DyFeCo3Ga (Cccm)
functional: r²SCAN
ΔEf: -0.22 eV/atom

BiMg2N (Cmcm, No. 63)
functional: r²SCAN
ΔEf: -0.55 eV/atom

C14 ZrFe2 (P63/mmc)
functional: r²SCAN
ΔEf: -0.20 eV/atom
experiment: ZrFe2 (Fd-3m): formation enthalpy = -75 kJ/mol

Y2La2O (P4/mmm, No. 123)
functional: r²SCAN
ΔEf: -1.23 eV/atom

Sn8Ge7VF48 (Fmmm, No. 69)
functional: r²SCAN0
ΔEf: -2.64 eV/atom

TcIr7N16 (P1, No. 1)
functional: r²SCAN
ΔEf: 0.30 eV/atom

AlCo3Lu2 (R-3m, No. 166)
functional: r²SCAN
ΔEf: -0.30 eV/atom

Cu3VTe3Se (R3m)
functional: r²SCAN
ΔEf: -0.38 eV/atom

In3MgLa5 (P63/mcm, No. 193)
functional: r²SCAN
ΔEf: -0.47 eV/atom

Sn3PbO5 (P21, No. 4)
functional: r²SCAN
ΔEf: -1.15 eV/atom

Bi2O2(TeO3) (Aem2)
functional: HSE
ΔEf: -1.11 eV/atom

Ga2AlN3 (Cmc21)
functional: r²SCAN+rVV10
ΔEf: -1.02 eV/atom

triclinic V2NiO6
functional: r²SCAN+rVV10
ΔEf: -2.29 eV/atom

CdMgGe2P4 (I-4, No. 82)
functional: HSE
ΔEf: -0.28 eV/atom

HgAgTlSe3 (Cm, No. 8)
functional: HSE
ΔEf: -0.28 eV/atom

CuPtTmSi2 (I-4m2, No. 119)
functional: r²SCAN
ΔEf: -0.89 eV/atom

BaAs2Se4 (P21/c, No. 14)
functional: r²SCAN+rVV10
ΔEf: -0.82 eV/atom

Li3PS4 (I-42m, No. 121)
functional: r²SCAN
ΔEf: -1.07 eV/atom

melilite-type ZnSr2Ge2O7
functional: r²SCAN
ΔEf: -2.39 eV/atom

W31Rb (Fm-3m, No. 225), spin polarisation off
functional: r²SCAN
ΔEf: 0.31 eV/atom

Cu2CdSiSe2S2 (C2)
functional: r²SCAN+rVV10
ΔEf: -0.55 eV/atom

Mg2GeO4 (Fd-3m, No. 227)
functional: r²SCAN
ΔEf: -2.58 eV/atom

In5Te (Cm, No. 8)
functional: r²SCAN
ΔEf: -0.09 eV/atom

Bi3LaTe6 (P21/m, No. 11)
functional: r²SCAN+rVV10
ΔEf: -0.65 eV/atom

Zn16Ti7SiO32 (C2/m)
functional: r²SCANh
ΔEf: -2.35 eV/atom

AgS2 (Pa-3, No. 205)
functional: r²SCAN
ΔEf: -0.08 eV/atom

Bi2S3 (R-3m, No. 166)
functional: r²SCAN+rVV10
ΔEf: -0.42 eV/atom
experiment: Bi2S3 (bismuthinite, Pnma): formation enthalpy = -143.1 kJ/mol, or -0.2966 eV/atom

Y8C3O2 (C2/m, No. 12)
functional: r²SCAN+rVV10
ΔEf: -1.30 eV/atom

rhombohedral Al4C3 (R-3m, No. 166)
functional: rev-vdW-DF2
ΔEf: -0.18 eV/atom
experiment: formation enthalpy = -209 kJ/mol (298 K)

GaFe2YC (Cmcm, No. 63)
functional: r²SCAN
ΔEf: -0.30 eV/atom

Al17O21N3 (P1)
functional: r²SCAN
ΔEf: -3.01 eV/atom

Pt3V(SO4)4 (P-1)
functional: r²SCAN
ΔEf: -1.12 eV/atom